Computed values

Q: What does PET-OMAD-S (machine-learned potential) give for LaRh₆Sn₄ intermetallic [P-6m2, #187]?
A: The formation enthalpy is -0.6 eV per atom.

Task: estimate the r²SCAN+rVV10 result for Pt₃SSe₂Te₃ [Cm, #8].
Answer: unit-cell parameter a 12.21 angstrom, cell parameter along the b axis 3.878 angstrom and lattice constant c 8.453 angstrom

Task: estimate the r²SCAN+D3(BJ)-ATM result for a Cdᵢ× center in Cd₅ZnS₃Se₃ [Pm, #6] (24-atom cell, from the pure elements).
Answer: formation energy E_f 2.7 eV

Q: What does HSEsol give for the (10-11) face of Co₂Cu₂Al intermetallic [R-3m, #166] (8.8 Å film)?
A: The mean density of states in a window of roughly ±0.2 eV centred on EF is 0.184 states/eV per atom, the spin polarization ratio near the Fermi energy is 16.87 % and the largest local spin magnetic moment μ_spin is 1.997 Bohr magnetons.

Task: estimate the hybrid DFT (HSE06) result for a Ga_{B} center in tetragonal NaBH₄ [P4₂/nmc, #137] (1 in 8).
Answer: calculated maximum gap around the Fermi energy 6.892 eV and calculated HOMO-LUMO energy gap ΔEHL 6.892 eV

Task: estimate the DFT (LDA) result for the (11-20) face of MgAs₂O₆ [P-31m, #162] (9.6 Å film).
Answer: CBM depth below vacuum 5.8 eV

Task: estimate the SevenNet-0 (machine-learned potential) result for Y₄Ge₂N [I4/mmm, #139].
Answer: atomic volume 23 Å^3/atom

Task: estimate the DFT (PBEsol) result for a Bᵢ× center in CrPd₄Au₄ intermetallic [I4/mmm, #139] (27-atom cell) (remark: not the ground state).
Answer: mean density of states in a window of roughly ±0.4 eV centred on EF 0.652 states/eV per atom, spin polarization ratio near the Fermi energy 40.90 % and largest local spin magnetic moment μ_spin 3.182 Bohr magnetons

Task: estimate the DFT (r2SCAN) result for a neutral Ge vacancy (10-fold site) in Ta10Ge5Si [F222] (32-atom cell).
Answer: average outward displacement of the defect's nearest neighbors -0.044 angstrom and largest atomic shift in the host crystal 0.074 angstrom

Q: What does DFT (r2SCAN) give for the (001) face of Pd₈Cu₃ intermetallic [C2/m, #12] (9.4 Å film)?
A: The mean density of states in a window of roughly ±0.2 eV centred on EF is 1.351 states/eV per atom.

Q: What does r²SCAN+D3(BJ)-ATM give for a Pd_{Sc}× center (site 2 of 2) in Sc₃Pd₁₂Sb (scandium palladium antimonide) [P4/mmm, #123] (32-atom cell, from the pure elements)?
A: The formation energy E_f is 3.5 eV.

Task: estimate the hybrid DFT (HSE06) result for a Hf_{Ta}× center in HfTa₂Nb₃N₆ (hafnium tantalum niobium nitride) [P-6m2, #187] (48-atom cell).
Answer: mean density of states in a window of roughly ±0.4 eV centred on EF 0.154 states/eV per atom

Task: estimate the DFT (LDA) result for the (100) surface of K3OBr [P4/mbm] (7.3 Å film).
Answer: CBM depth below vacuum 1.5 eV

Q: What does hybrid DFT (HSE06) give for Hf₂TaC₂N [P3m1, #156] (remark: doubtful: it includes the strain energy of another functional's geometry)?
A: The formation enthalpy is -1.2 eV per atom.

Q: What does hybrid DFT (HSE06) give for CsRbK₂Pt₂Te₄ [C2, #5] (remark: doubtful)?
A: The me* is 0.43 mₑ.

Q: What does hybrid DFT (HSE06) give for Sn substituting for Ga in GaAl2BAs4 [R3m] (1 in 4) (remark: doubtful: it includes the strain energy of another functional's geometry)?
A: The energy of substitution is 2.1 eV.

Task: estimate the DFT (PBEsol) result for the (100) face of MgCd₂Hg₂Se₅ (magnesium cadmium mercury selenide) [I-4m2, #119] (8.6 Å film).
Answer: surface energy 0.3 J/m²

Q: What does DFT (PBEsol) give for the (110) face of Mg₁₃Mn intermetallic [C2/m, #12] (14.2 Å film) (remark: not the ground state)?
A: The vacuum work function is 3.7 eV.

Q: What does DFT (r2SCAN) give for the (11-20) surface of BaHfAs2 [P63/mmc] (10.0 Å film)?
A: The mean density of states in a window of roughly ±0.2 eV centred on EF is 0.145 states/eV per atom.

Task: estimate the optPBE-vdW result for a Zr_{Hf} center (site 1 of 2) in CaHf₃Pd₁₂ intermetallic [P4/mmm, #123] (1 in 6).
Answer: energy of substitution 0.2 eV

Q: What does DFT (r2SCAN) give for a Li_{Cu} center in Sc₃Cu intermetallic [Pnma, #62] (1 in 8)?
A: The calculated HOMO-LUMO energy gap ΔEHL is 0.000 eV.

Q: What does SG4 give for Mg5S4Se [I4/mmm]?
A: The atomic volume is 18 Å^3/atom.

Q: What does PBEsol+D3(BJ) give for the (11-20) face of In₄N₃As [P3m1, #156] (5.5 Å film)?
A: The IP is 5.0 eV.

Q: What does DFT (PBEsol) give for Ba₂Ag₂Cu₂SeS₃ [Cm, #8]?
A: The hole effective mass (harmonic mean over directions) is 0.560 mₑ, the Hill shear modulus is 21.87 GPa, the Young's modulus E in the Hill approximation is 58.32 GPa, the frequency of the highest optical mode at Γ in the computed cell is 381.0 cm-1, the Poisson's ratio (Voigt–Reuss–Hill average) is 0.333 and the polycrystalline longitudinal sound velocity is 3.783 km s⁻¹.